Calculated properties

PtLaSbO₆ (P312, No. 149), neutral Sb self-interstitial, 54-site supercell, all Δμ = 0 relative to the elemental phases by r²SCAN+D3(BJ) -> formation enthalpy 2.52 eV
Sc2Te3 (P-1), neutral Te vacancy (site 1 of 6), 40-atom cell, Sc-rich by r²SCAN+D3(BJ) -> formation enthalpy 1.30 eV
InCaO₂Cl (100) (C2/m, No. 12), 10.8 Å slab by DFT-PBEsol -> surface energy 0.76 J/m2
BiNa₂Cs (110) (Fm3̄m, No. 225), 11.5 Å slab by DFT (LDA) (remark: doubtful: the cells may differ in a second way, such as a distortion that only some of them made, so their differences needn't come from the stated change) -> surface energy 0.22 J/m2
La4SnPbO10 (P2/m) by DFT-r2SCAN -> polycrystalline shear wave velocity 2.902 km s⁻¹, Debye temperature derived from elastic moduli 402.0 K
ZnHg₃CdTe₅ (Cm, No. 8), neutral Hg monovacancy (site 1 of 3), simulation box of 30 atoms by DFT-r2SCAN -> calculated widest DOS gap near the Fermi level EF 0.334 eV, calculated HOMO-LUMO energy gap ΔEHL 0.000 eV
Pt₃IrSb₈ (R3̄, No. 148), neutral Pt monovacancy, simulation box of 24 atoms by DFT-r2SCAN -> density of states within about 0.4 eV of the Fermi energy 0.380 states/eV per atom
Ag₂Au₆Mn (100) (C2/m, No. 12), 8.6 Å slab by DFT-HSE06 (remark: doubtful: it includes the strain energy of another functional's geometry) -> surface energy 1.01 J/m2
anti-bixbyite Mg₃N₂, Se atom occupying a N lattice site (site 1 of 2), 1 of 16 replaced by PBEsol+D3(BJ) (remark: doubtful: it includes the strain energy of another functional's geometry) -> substitution energy 1.99 eV
Al₂PdPt₂Zr₃Mg (010) (Amm2, No. 38), 6.2 Å slab by DFT-r2SCAN -> surface energy 2.14 J/m2
CoHf₂N₂ (I4/mmm, No. 139) by DFT-PBEsol (remark: without LO-TO splitting) -> ω_max(Γ) 664 cm^-1
NbTi5C6 (P2/m), O substituting for C (site 2 of 4), 1 in 24 by DFT-r2SCAN -> substitution energy -4.11 eV
LaY5Sb6 (C2/m) by r²SCAN+rVV10 (remark: doubtful: it includes the strain energy of another functional's geometry) -> formation enthalpy -1.43 eV per atom
BiSbOS2 (Cmme), Se substituting for S (4-fold site), 1 in 12 by HSE06+D3(BJ) -> calculated widest DOS gap near the Fermi level EF 0.318 eV, calculated HOMO-LUMO energy gap ΔEHL 0.318 eV
La2Ir2Pt4Zn (C2/m) by DFT-HSE06 (remark: doubtful: it includes the strain energy of another functional's geometry) -> enthalpy of mixing ΔH_mix from the P3̄m1 end members La₂Pt₆Zn and La₂Ir₆Zn 76.51 meV/atom
B2 AlNi, Cu atom occupying an Al lattice site, 1 of 16 replaced by DFT-PBEsol -> density of states within about 0.4 eV of the Fermi energy 0.469 states/eV per atom
ScLuY₂O₆ (P6̄m2, No. 187), N atom occupying an O lattice site (next to 3 Lu), 1 of 18 replaced by MACE-MPA-0 (machine-learned potential) -> substitution energy 4.84 eV
CoBaTe₂O₈ (C2/m, No. 12) by PBEsol+DMFT -> largest long-lived d-shell local moment in the paramagnetic state 2.830 μB, largest equal-time local magnetic moment of any d shell 2.866 μB
MgAgCu (P4/nmm), (001) surface, 10.0 Å film by DFT-r2SCAN -> density of states within about 0.2 eV of the Fermi energy 0.350 states/eV per atom
In₂Ti₂N (101̄1) (R3̄m, No. 166), 8.1 Å slab by DFT-r2SCAN -> average distance from each atom to its closest neighbor 2.410 Å, z_max − z_min of the slab's atomic positions 7.460 Å, minimum interatomic distance 2.010 Å
InZn₃Cu₄La₂ (P4̄m2, No. 115), neutral Cu monovacancy (site 2 of 3), simulation box of 30 atoms by WC -> density of states within about 0.4 eV of the Fermi energy 0.679 states/eV per atom
Y2BiSbO8 (Cmmm), (010) surface, 7.2 Å film by DFT (LDA) -> valence band maximum below the vacuum level 7.27 eV
Au₇Ca (Fm3̄m, No. 225), neutral Au monovacancy (next to 10 Au and 2 Ca), simulation box of 32 atoms by DFT-r2SCAN -> density of states within about 0.4 eV of the Fermi energy 0.326 states/eV per atom
BiSrO₃, (112̄0)-oriented film, roughly 12 angstroms thick, using the ordered phase's crystallographic axes, outermost oxygen atoms replaced by selenium by DFT-HSE06 -> valence band maximum below the vacuum level 6.61 eV
NiPdY₄ (001) (C2/c, No. 15), 10.2 Å slab by DFT-PBEsol -> surface energy 1.09 J/m2
Hf₃Te₂ (I4/mmm, No. 139), Ti atom occupying a Hf lattice site (10-fold site), 16.7% Ti doping by r²SCAN+D3(BJ) -> a 3.665 Å, c 18.00 Å, ⟨dNN⟩ (dopant site, 10-fold coordination) 3.049 Å, relative change in volume per atom -2.067 %
In₇HfPt₁₂ (P6̄m2, No. 187), short dopant–dopant distance by r²SCAN+D3(BJ)-ATM+SOC (remark: doubtful: it includes the strain energy of another functional's geometry) -> energy of the pair relative to the two isolated defects -0.157 eV
Sr₃AsClBr₂ (P4/mmm, No. 123), neutral Cl-on-Br antisite defect, 28-site supercell, all Δμ = 0 relative to the elemental phases by DFT-HSE06 (remark: doubtful: it includes the strain energy of another functional's geometry) -> formation enthalpy -0.36 eV
Sn₃Au₅In₆Ag (P1, No. 1), Bi atom occupying an In lattice site (site 1 of 6), 1 of 12 replaced by DFT-HSE06 -> substitution energy 0.57 eV
Sc5ZrP6 (C2/m), (010) surface, 16.7 Å film by BEEF-vdW -> density of states within about 0.2 eV of the Fermi energy 0.225 states/eV per atom
Li4SSe (P4/mmm), Cl substituting for S, 1 in 4 by DFT-PBEsol -> substitution energy 1.33 eV
Ti2MnIr2NiAl2 (P-4m2), Ru substituting for Ir (site 1 of 2), 1 in 8 by r²SCAN+SOC -> substitution energy 0.73 eV